Computed values

According to RPBE, P diffusion along the Cu(111)/β-Si3N4(0001) coincidence interface (near-coincidence 9:1 cell, rotated through 0°, Si3N4 layer under -0.3% and -0.3% in-plane strain) (remark: the same calculation in r2SCAN missed its lab check; an idealized interface; may depend on the cell's width) has a P interstitial(cy) migration barrier along [-101] of 1.16 eV and a P interstitial(cy) migration barrier along [1-21] of 1.16 eV.